NH3(ad) on an Ir(111) slab preloaded with 1.9 acac ligands per nm², 1.61 nm² cell, acac: acetylacetonate / rev-vdW-DF2 / shortest bond from adsorbate N to surface Ir 2.14 Å / longest N-H bond length within the adsorbate 1.04 Å